Crystal	Symmetry	Functional	Bulk modulus K [GPa]
ThMoB4	Cmmm	r²SCAN	226